At the DFT (r2SCAN) level, trigonal CrLiSe2 in P-3m1, no. 164 shows a highest spin magnetic moment among all atomic sites of 3.057 μ_B.
At the r2SCAN+D4 level, orthorhombic ZnAuCsSe2 in Cmme, no. 67 shows a mean clamped-ion dielectric constant of 5.424 and an orientationally averaged refractive index in the long-wavelength limit of 2.329.
At the r2SCAN+rVV10 level, the (111) surface of CrRh3 in Pm-3m (6.5 Å film) shows a surface formation energy of 2.55 J m-2.
At the DFT (LDA) level, a sheet of monoclinic TiZr2Te6 in C2/m, no. 12 (1-layer) shows a cleavage energy Ecl of 0.31 J m-2.
At the hybrid DFT (HSE06) level, substitutional lead on the arsenic site (Pb_As) (next to 2 Si) in monoclinic Ba3Si2As4 in C2/c, no. 15 (1/16 substitution) shows a cell length a of 9.629 Å, a unit cell dimension b of 17.68 Å, a c-axis lattice parameter of 7.830 Å, an average nearest-neighbor distance at the 2-coordinate dopant site of 2.689 Å and an atomic volume change ΔΩ/Ω0 of 1.341 %.
According to hybrid DFT (HSE06), a neutral cobalt-on-ruthenium antisite (Co_Ru) in cubic CoRuMgSi in F-43m, no. 216 (relative to the pure elements, supercell of 32 atoms) (remark: doubtful: it includes the strain energy of another functional's geometry) has a defect formation energy of 0.72 eV.
At the hybrid DFT (HSE06) level, tetragonal Li2BrI in I-42d, no. 122 shows a cell length a of 6.133 Å, a c-axis lattice parameter of 12.24 Å, a crystallographic density Dx of 3.182 g/cc, a mean nearest-neighbor separation of 2.605 Å and a separation of the closest pair of atoms of 2.551 Å.
According to DFT-PBEsol, the neutral gallium vacancy (V_Ga) in tetragonal AlGa2BN4 in P-42m, no. 111 (cell size N_atoms = 32) has a total spin magnetic moment of the cell of 3 μ_B and a highest spin magnetic moment among all atomic sites of 0.401 μ_B.
At the r2SCAN+SOC level, substitutional bromine on the oxygen site (Br_O) (site 1 of 3) in orthorhombic Cu3Sr2O5 in Cmmm, no. 65 (doped with 20% bromine) shows a density of states N(E) averaged over approximately EF ± 0.4 eV of 0.163 states/eV per atom.
At the DFT (r2SCAN) level, the (1 1 0) face of cubic Te (tellurium) in Pm-3m, no. 221 (thickness t = 8.9 Å) shows a work function φ of 4.94 eV. Experimentally, Te (A8, P3121) has a work function of 4.73 eV (thermionic).
According to DFT-PBEsol, monoclinic AlGa3In2P4Sb2 in Cm, no. 8 has an average volume per atom of 24.6 A^3/atom.
According to DFT (r2SCAN), hexagonal Sn3AuNa2 in P63/mmc, no. 194 has a theoretical energy separation between the highest filled and lowest empty states of 0.000 eV.
At the hybrid DFT (HSE06) level, a (010) film of TiMo3 (about 9 Å thick ({110} on the underlying cubic axes), with Nb for the outermost Ti) shows a theoretical energy band gap of 0.00 eV.
According to r2SCANh, the neutral potassium vacancy (V_K) (site 1 of 2) in rhombohedral K2RbSbBr6 in R3, no. 146 (cell size N_atoms = 40) has a total spin magnetic moment of the cell of 1 μ_B.
At the HSE06+D3(BJ) level, a neutral Li interstitial in Sc2Br2Cl in C2/m (30-atom cell) (remark: doubtful: a missing or small moment may come from starting with too little spin, or none) shows a total spin magnetic moment of the cell of 0.000 μ_B and a highest spin magnetic moment among all atomic sites of 0.086 μ_B.
According to LAK, the (11-20) surface of Al2NP in R3m (8.7 Å film) has an E_vac − E_CBM of 3.88 eV.